- hydroxylated (101) face of α-cristobalite SiO₂ with 4.9 OH nm⁻² present as single silanols, gain peak (mostly the O-H stretch of hydrogen-bonded OH bonded to Si; the higher in wavenumber of 2 such) in the infrared difference spectrum (after less before, reacting groups only, field normal to the surface, 20 cm-1 line width) of the step O-H* + HfCp(NMe2)3 → O-Hf(C5H5)(NMe2)2* + HNMe2, 1.6 nm² cell: r2SCAN+rVV10 (remark: not checked against measurements; the product may have lower forms) infrared intensity gained (per cell, as that of one line of the same height) 17 km/mol
- silicon (001) (clean, 2x1 reconstruction), gain peak (mostly the antisymmetric B-H stretch of BH2 bonded to Ge) in the infrared difference spectrum (after less before, reacting groups only, field normal to the surface, 20 cm-1 line width) of the step BH3(g) → BH2* + H* (at neighbouring atoms of two dimers in one row (bare Si and bare Ge)), 2.4 nm² cell: r2SCAN+rVV10 (remark: not checked against measurements; this method's intensities are noisy on Si and Ge, and weak ones by twofold or more; the product may have lower forms) infrared intensity gained (per cell, as that of one line of the same height) 3.5 km/mol
- a-Al₂O₃ (7.2 OH/nm²), gain peak (mostly the umbrella of CH3 bonded to Si) in the infrared difference spectrum (after less before, reacting groups only, field normal to the surface, 20 cm-1 line width) of the step O-H* + SiMe3(NMe2) → O-SiMe3* + HNMe2, 1.1 nm² cell: r2SCAN+rVV10 (remark: not checked against measurements; one small patch, and a learned potential made the glass; the product may have lower forms) infrared intensity gained (per cell, as that of one line of the same height) 33 km/mol
- otherwise hydrogen-covered germanium (110) face, gain peak (mostly the Ge-H stretch of GeH bonded to three Ge) in the infrared difference spectrum (after less before, reacting groups only, field normal to the surface, 20 cm-1 line width) of the step SiH3CH3(g) → SiH2CH3* + H* (at two bonded surface atoms (bare Ge and bare Ge)), 1.4 nm² cell: r2SCAN+rVV10 (remark: not checked against measurements; this method's intensities are noisy on Si and Ge, and weak ones by twofold or more; the product may have lower forms) infrared intensity gained (per cell, as that of one line of the same height) 26 km/mol